revPBE predicts that CSnTiV [P3m1] (on the lattice of GaVCSn) has a density of states within about 0.2 eV of the Fermi energy of 0.904 states/eV per atom and an average electron speed at the Fermi level of 1.903 10⁵ m/s.